Simulation summary

formula; symmetry; system; method; remark; result; experimental value
cubic YNi2; Fd-3m; -; revPBE; doubtful; density of states within about 0.2 eV of the Fermi level 0.565 states/eV per atom; -
TaZr2NbN4; P-6m2; -; DFT-r2SCAN; -; "density of states within about 0.2 eV of the Fermi level 0.371 states/eV per atom; shear modulus (Hill average) 171.2 GPa; Young's modulus (Hill average) 430.9 GPa; elastic constant C11 552.8 GPa; elastic constant C12 178.2 GPa; elastic constant C13 155.4 GPa"; -
tetragonal Ti2In; I4/mmm; in the unit cell of Ti2Cd; DFT (LDA); -; "density of states within about 0.2 eV of the Fermi level 1.074 states/eV per atom; mean Fermi velocity 2.957 10⁵ m/s"; -
orthorhombic NbWAl6; Cmmm; -; DFT-PBEsol; -; "density of states within about 0.2 eV of the Fermi level 0.368 states/eV per atom; shear modulus (Hill average) 97.16 GPa; Young's modulus (Hill average) 237.8 GPa; Poisson's ratio (Hill average) 0.224; longitudinal speed of sound in a polycrystal 6.758 km/s; transverse speed of sound in a polycrystal 4.030 km/s"; -
cubic Li2AgAl; F-43m; -; WC; -; "density of states within about 0.2 eV of the Fermi level 0.321 states/eV per atom; mean Fermi velocity 10.05 10⁵ m/s"; -
face-centered cubic gold; -; -; DFT-PBEsol; -; "density of states within about 0.2 eV of the Fermi level 0.283 states/eV per atom; mean Fermi velocity 13.39 10⁵ m/s; shear modulus (Hill average) 24.87 GPa; Young's modulus (Hill average) 71.29 GPa; elastic constant C11 196.7 GPa; elastic constant C12 169.2 GPa"; shear modulus 28 GPa (hard), Young's modulus 77 GPa (298 K, commercial purity), C11 186 GPa (single crystal, 298 K, adiabatic), C12 157 GPa (fcc)
cubic Cu (copper); Fm-3m; -; TPSS; -; "density of states within about 0.2 eV of the Fermi level 0.294 states/eV per atom; mean Fermi velocity 11.07 10⁵ m/s"; -
D022 TaNi3; I4/mmm; -; DFT-r2SCAN; -; "density of states within about 0.2 eV of the Fermi level 0.364 states/eV per atom; mean Fermi velocity 4.502 10⁵ m/s; shear modulus (Hill average) 103.0 GPa; Young's modulus (Hill average) 270.7 GPa; elastic constant C11 330.3 GPa; elastic constant C12 218.0 GPa"; -
C54-titanium disilicide; -; -; LAK; -; density of states within about 0.2 eV of the Fermi level 0.341 states/eV per atom; -
rhombohedral VNbCN; R3m; -; DFT-PBE; -; "density of states within about 0.2 eV of the Fermi level 0.438 states/eV per atom; mean Fermi velocity 4.498 10⁵ m/s"; -
L10 TiGa; -; in the unit cell of TiAl; DFT-PBE; -; "density of states within about 0.2 eV of the Fermi level 0.749 states/eV per atom; mean Fermi velocity 4.076 10⁵ m/s; largest spin moment on one atom 0.000 μB"; -
CsCl-type MgSc; -; -; DFT-PBE; -; "density of states within about 0.2 eV of the Fermi level 1.219 states/eV per atom; mean Fermi velocity 3.134 10⁵ m/s"; -
tetragonal LaCo2B2; I4/mmm; -; DFT-PBEsol; -; "density of states within about 0.2 eV of the Fermi level 0.428 states/eV per atom; Drude plasma energy (mean over directions) 3.918 eV; Drude plasma energy (in the basal plane) 3.603 eV; Drude plasma energy (along c) 4.483 eV; resistivity times mean free path, ρλ (mean over directions) 13.63 10⁻¹⁶ Ω m²; resistivity times mean free path, ρλ (in the basal plane) 15.79 10⁻¹⁶ Ω m²"; -
LaIrSi3; I4mm; +2% biaxial strain in the (001) plane; DFT-PBEsol; -; "density of states within about 0.2 eV of the Fermi level 0.341 states/eV per atom; Drude plasma energy (mean over directions) 3.999 eV; Drude plasma energy (in the basal plane) 3.982 eV; Drude plasma energy (along c) 4.034 eV; resistivity times mean free path, ρλ (mean over directions) 18.27 10⁻¹⁶ Ω m²; resistivity times mean free path, ρλ (in the basal plane) 18.93 10⁻¹⁶ Ω m²"; -
D022 tantalum trialuminide; -; -; PBE+rVV10L; -; "density of states within about 0.2 eV of the Fermi level 0.162 states/eV per atom; mean Fermi velocity 3.423 10⁵ m/s; Drude plasma energy (mean over directions) 1.965 eV; Drude plasma energy (in the basal plane) 1.905 eV; Drude plasma energy (along c) 2.081 eV; resistivity times mean free path, ρλ (mean over directions) 48.30 10⁻¹⁶ Ω m²"; -
rhombohedral Y2C (diyttrium carbide); R-3m; ε_[0001] = +1.5%, uniaxial; DFT (LDA); -; "density of states within about 0.2 eV of the Fermi level 0.932 states/eV per atom; mean Fermi velocity 2.378 10⁵ m/s"; -